DFT results

Compound  Symmetry  Method  Result
NbTaNaKO6  Pmmm  GGA-PBE  mean separation ⟨d⟩ between potassium and its 12 closest neighbors 2.838 Å
Nb2TaNa2KO9  Pm  r²SCAN  mean separation ⟨d⟩ between potassium and its 12 closest neighbors 2.832 Å; mean separation ⟨d⟩ between sodium and its 12 closest neighbors 2.814 Å